Computed values

1. monoclinic Y₈P₃S₄ in C2/m, monoclinic, neutral P monovacancy (site 2 of 2), 30-atom supercell: DFT (r2SCAN) average nearest-neighbor outward relaxation at the defect site 0.035 Å, displacement d_max of the most displaced host atom 0.046 Å
2. monoclinic ordered AgIn₀.₅Ga₀.₅SeTe (100) in C2, monoclinic, 9.3 Å thick film: DFT-PBEsol (remark: doubtful: the cells may differ in a second way, such as a distortion that only some of them made, so their differences needn't come from the stated change) γ_surf 0.44 J/m²
3. trigonal U₂SbN₂ in P3̄m1, trigonal, S-on-Sb substitution, substituted fraction x = 1/6: DFT (r2SCAN) ΔE_sub -2.00 eV
4. MgHf4InN2 in P-6m2, (11-20) surface, 4.8 Å film: DFT-PBEsol theoretical band gap 0.00 eV
5. Hf2TaSi2, (100) film, about 14 Å thick (on the ordered crystal's own axes), with Ti for the outermost Hf: DFT (r2SCAN) average DOS within approximately ±0.2 eV of the Fermi level 0.526 states/eV per atom, spin polarization around the Fermi energy 5.70 %, largest on-site spin moment 0.495 Bohr magnetons
6. orthorhombic BaScAuTe₃ (110) in Cmcm, orthorhombic, 12.5 Å thick film: DFT-PBEsol (remark: doubtful: the cells may differ in a second way, such as a distortion that only some of them made, so their differences needn't come from the stated change) electron affinity (EA) 3.98 eV
7. rhombohedral ordered Ga₀.₁₂₅Al₀.₈₇₅As₀.₅Sb₀.₅ in R3m, rhombohedral, neutral As monovacancy (site 1 of 4), 48-atom supercell: DFT (LDA) (remark: doubtful) total spin magnetic moment of the cell 0.486 Bohr magnetons, largest on-site spin moment 0.030 Bohr magnetons
8. Sr2Pt3GaSi4 in P-4m2, neutral Ga-on-Si antisite (site 3 of 3), 30-atom cell, from the pure elements: DFT-PBEsol defect formation enthalpy ΔHf 0.08 eV
9. PtAuBi2 in R-3m: r²SCAN+rVV10 average DOS within approximately ±0.2 eV of the Fermi level 0.432 states/eV per atom, ⟨vF⟩ 9.442 10⁵ m/s
10. MgIr2Zn6, (11-20) film, about 7 Å thick ({10-10} on the underlying hexagonal axes), with In for the outermost Zn: DFT (LDA) work function φ 4.39 eV
11. Cu2CoBr4 in I-42m: MACE-MPA-0 (machine-learned potential) incompressibility 18 GPa
12. tetragonal ScTiTaO₆ in P4₂nm, tetragonal: SevenNet-0+D3(BJ) (machine-learned potential) elastic stiffness c44 78.88 GPa, Poisson's ratio νH in the Hill approximation 0.320, longitudinal sound velocity vl (polycrystalline) 7.317 km s⁻¹, vt (polycrystal) 3.766 km s⁻¹, θD^el 556.6 K
13. Y2InN in Cmcm, (001) surface, 7.2 Å film: DFT (r2SCAN) mean NN distance 2.543 Å, film thickness (nucleus to nucleus) 5.160 Å, closest atom–atom distance 2.359 Å
14. tetragonal SmScSi (001) in I4/mmm, tetragonal, 7.8 Å thick film: hybrid DFT (HSE06) average DOS within approximately ±0.2 eV of the Fermi level 0.265 states/eV per atom, spin polarization around the Fermi energy 50.29 %, largest on-site spin moment 5.870 Bohr magnetons
15. hexagonal SrZnOTe (112̄0) in P6₃mc, hexagonal, 4.2 Å thick film: r²SCAN+D4 electron affinity (EA) 1.94 eV
16. orthorhombic Ti₄Ag₃Au₅ in Imm2, orthorhombic: DFT (r2SCAN) theoretical density 12.03 g/cm³, mean NN distance 2.792 Å, length of lattice vector a 4.332 Å, unit cell dimension b 4.335 Å, unit-cell parameter c 22.06 Å, average distance from Ag to its 12 nearest neighbors 2.940 Å
17. tetragonal ordered TlBr₀.₈I₀.₂ (110) in I4/mmm, tetragonal, 13.3 Å thick film: hybrid DFT (HSE06) electron affinity (EA) 2.45 eV
18. monoclinic ordered Mg₀.₂Zn₀.₈Se₀.₈Te₀.₂ in Cm, monoclinic: DD-RSH-CAM theoretical largest gap near EF 2.675 eV, theoretical highest occupied to lowest unoccupied eigenvalue gap 2.675 eV
19. tetragonal CoGa₄Al in I4/mcm, tetragonal, Zn-on-Al substitution, substituted fraction x = 1/4: hybrid DFT (HSE06) ΔE_sub 0.61 eV
20. monoclinic CdInGaSe₂Te₂ in C2, monoclinic, neutral antisite Ga on the In sublattice, 35-atom supercell, referenced to the pure elements: hybrid DFT (HSE06) defect formation enthalpy ΔHf 0.03 eV
21. triclinic CdSnSe₂ in P1̄, triclinic, neutral antisite Cd on the Sn sublattice (site 2 of 2), 24-atom supercell: DFT (r2SCAN) theoretical highest occupied to lowest unoccupied eigenvalue gap 0.000 eV
22. trigonal CsFeS₂O₈ in P3̄, trigonal, neutral S monovacancy, 36-atom supercell: hybrid DFT (HSE06) (remark: not the ground state; doubtful: two programs disagree under PBEsol) theoretical largest gap near EF 2.689 eV, theoretical highest occupied to lowest unoccupied eigenvalue gap 2.689 eV, total spin magnetic moment of the cell 15 Bohr magnetons
23. rhombohedral AgSCO₃F₃ in R3̄, rhombohedral, 2D slab, 1 monolayer: PBEsol+D3(BJ) E_vac − E_VBM 6.20 eV
24. orthorhombic Ta₃MoS₆Se₂ in Imm2, orthorhombic, neutral Ta monovacancy (next to 4 S and 2 Se), 24-atom supercell: rVV10 average DOS within approximately ±0.4 eV of the Fermi level 0.642 states/eV per atom